DFT results

When PbReS2Se2 [P3m1] (at 3 GPa) is calculated with DFT-LDA, the density of states within about 0.2 eV of the Fermi level is 0.890 states/eV per atom.
We ran GGA-PBE on BaPI [Cc] (remark: without LO-TO splitting) and found that its highest zone-center phonon is 199 cm-1.
When Ru2Nb3N5 [R-3m] (at 12 GPa) is calculated with GGA-PBE, the density of states within about 0.2 eV of the Fermi level is 0.361 states/eV per atom.
We ran GGA-PBEsol on CdZnTiSe4 [I-4] and found that its volume is 25 Å³/atom.